DFT results

r2SCAN+rVV10 gives C4H10Co2Cs2O12P4 in P2_1/c a carbon 2p occupation number per atom of 3.2, a mean energy of the filled carbon 2p states measured from the valence band edge of -5.60 eV, a phosphorus 3p occupation number per atom of 1.2, a mean energy of the filled phosphorus 3p states measured from the valence band edge of -6.53 eV, an oxygen 2p occupation number per atom of 5.1 and a mean energy of the filled oxygen 2p states measured from the valence band edge of -4.49 eV. r2SCAN meta-GGA gives In2PdMg6 in P-62m a palladium 4d occupation number per atom of 9.7, an occupied Pd 4d band centre relative to E_F of -3.37 eV, an indium 5s occupation number per atom of 1.6, an occupied In 5s band centre relative to E_F of -5.59 eV, an indium 5p occupation number per atom of 3.4 and an occupied In 5p band centre relative to E_F of -2.55 eV.